First-principles data

When triclinic Ca2MnCr2O8·2H2O in P-1 is calculated with r2SCAN+U shifted to the HSE06 gap, the refractive index at 589 nm (at 53° from a) is 1.98, the refractive index at 589 nm (at 30° from b) is 2.03 and the refractive index at 589 nm (at 38° from a) is 2.18.
We ran r2SCAN+rVV10 on monoclinic Ba3Au2P4 in C2/m and found that its resistivity times mean free path along worst axis is 99.0 ×10⁻¹⁶ Ω m².
We ran r2SCAN+rVV10 on Ru-99 Moessbauer spectrometry of triclinic RbRuH2Cl8 in P-1 and found that its isomer shift against Ru metal (Ru) is -0.15 mm/s, its quadrupole coupling (Ru) is -0.28 mm/s, its field gradient Vzz (Ru) is -3.60 ×10²¹ V/m² and its field gradient's asymmetry (Ru) is 0.48.
When orthorhombic La5Ir2Au2 in Cmce is calculated with r²SCAN, the nearest neighbours (La–Ir) is 2.97 Å and the nearest neighbours (La–Au) is 3.19 Å.
We ran r²SCAN on tetragonal MnIr5Al4 in P4/mmm and found that its resistivity times mean free path along worst axis is 195 ×10⁻¹⁶ Ω m².
We ran r²SCAN on hexagonal CuAu5 in P-62m and found that its unscreened plasma energy of free electrons is 8.25 eV, its least unscreened plasma energy over polarisations is 8.14 eV, its plasmonic quality −ε1/ε2 at 633 nm is 1.0, its sunlight absorbed by an opaque piece is 22 %, its daylight through a 10 nm film is 40 % and its width of hyperbolic range is 0.00 eV.
We ran r²SCAN on tetragonal NaFeAs in P4/nmm and found that its elastic constant (C11) is 103 GPa, its elastic constant (C12) is 19.3 GPa, its elastic constant (C13) is 27.4 GPa, its elastic constant (C33) is 73.5 GPa, its elastic constant (C44) is 25.6 GPa and its elastic constant (C66) is 40.3 GPa.
We ran r²SCAN on tetragonal La2NiPd3Sn4 in P-4m2 and found that its nearest neighbours (Ni–Sn) is 2.61 Å, its nearest neighbours (Pd–Sn) is 2.61 Å and its nearest neighbours (La–Ni) is 3.43 Å.
When tetragonal Y3Ge6N11 in P4bm is calculated with r²SCAN, the mean Bader charge (Y) is 2.14 e, the mean Bader charge (Ge) is 2.10 e and the mean Bader charge (N) is -1.73 e.
When Ir-193 Moessbauer spectrometry of triclinic Ca5Cu2Ir2O12 in P1 is calculated with r²SCAN, the mean isomer shift against Ir metal is 0.15 mm/s.
We ran r²SCAN on Sc3Mg2Ag4 in P-3m1 and found that its electrons per atom (filled shells, Sc 3d) is 2.0, its band centre from the Fermi level (filled shells, Sc 3d) is -1.43 eV, its electrons per atom (filled shells, Ag 4d) is 9.8 and its band centre from the Fermi level (filled shells, Ag 4d) is -5.28 eV.
When hexagonal BaIr3Si2 in P6/mmm is calculated with r²SCAN, the interband ε2 (3 eV) is 8.4 and the interband ε2 (5 eV) is 6.2.
When La6PtZn5 in Cmmm is calculated with r²SCAN, the states at the Fermi level is 0.76 per eV per atom.
When Ra3CdNb2O9 in P-3m1 is calculated with r²SCAN, the distance to the next valence band is 0.00 eV.
When rhombohedral GaTc3O12 in R3c is calculated with r2SCAN shifted to the HSE06 gap, the refractive index at long wavelengths is 1.94, the electronic permittivity is 3.76, the refractive index at 589 nm is 2.00, the birefringence at long wavelengths is 0.042, the birefringence at 589 nm is 0.047 and the Abbe number is 20.
When orthorhombic WMoRhPt in Pmmm is calculated with r²SCAN, the reflectance (450 nm) is 61 %, the reflectance (550 nm) is 63 %, the reflectance (633 nm) is 63 % and the reflectance (650 nm) is 63 %.
We ran r2SCAN+U on orthorhombic ZnNiVO4 in C222_1 and found that its quadrupole coupling size (V) is 9.64 MHz and its highest NQR line (V) is 1.93 MHz.
When triclinic C22H10Br2F4 in P-1 is calculated with r2SCAN+rVV10, the elastic constant (C24) is 0.0 GPa, the elastic constant (C25) is -0.1 GPa, the elastic constant (C26) is 0.6 GPa, the elastic constant (C34) is 5.6 GPa, the elastic constant (C35) is 7.0 GPa and the elastic constant (C36) is 1.0 GPa.
We ran r²SCAN on cubic Sr4Al6O12(SO4) in I-43m and found that its energy above hull is 23 meV/atom, its cohesive energy is 5.96 eV/atom and its density is 3.27 g/cm³.
We ran r2SCAN+U+rVV10 on trigonal RbMnAsCl6 in P312 and found that its electron effective mass is 2.10 m_e.
When monoclinic MgV2Br6 in C2/m is calculated with r2SCAN+U+rVV10, the energy above hull is 0.0 meV/atom and the density is 4.32 g/cm³.
We ran r²SCAN on LaPt2AlSi in P4/nmm and found that its width of hyperbolic range is 0.00 eV and its mean interband ε2 from 800 to 2500 nm is 35.
We ran r²SCAN on CsCl-type GdAg in Pm-3m and found that its states at the Fermi level is 0.57 per eV per atom.
We ran r²SCAN on cubic PtRh5Se8 in F-43m (remark: elastically unstable) and found that its density is 8.06 g/cm³.
When orthorhombic CaZn5Al7 in Imm2 is calculated with r²SCAN, the bulk modulus is 78 GPa.
When La4ZnGaO in Cmcm is calculated with r²SCAN, the permittivity at 633 nm (ε1) is -2.8 and the permittivity at 633 nm (ε2) is 19.
When trigonal LaYNi2Ge2 in P-3m1 is calculated with r²SCAN, the calculated band gap is 0.00 eV.
When orthorhombic Y3HfP4 in Cmmm is calculated with r²SCAN, the formation energy is -1.75 eV/atom.
We ran r2SCAN + SOC on BaSn3S6 in P21/m and found that its r2SCAN gap with the coupling is 0.77 eV.
We ran r²SCAN on tetragonal Ca6ZnAl in I4/mmm and found that its interband ε2 (0.5 eV) is 78, its interband ε2 (0.75 eV) is 35, its interband ε2 (1 eV) is 26, its interband ε2 (1.25 eV) is 20, its interband ε2 (1.5 eV) is 11 and its interband ε2 (2 eV) is 4.8.
We ran r2SCAN + SOC on triclinic AuInTe2 in P-1 and found that its r2SCAN gap with the coupling is 0.40 eV.
When monoclinic Au2B2Se3S in C2 is calculated with r²SCAN, the density is 7.84 g/cm³.